[r²SCAN] trigonal NaLi₂Zn₃Sb₃ (P3m1, trigonal): total magnetic moment per atom = 0.0 μ_B/atom
[r2SCAN+rVV10] BaMgSi (P4/nmm): total magnetic moment per atom = 0.0 μ_B/atom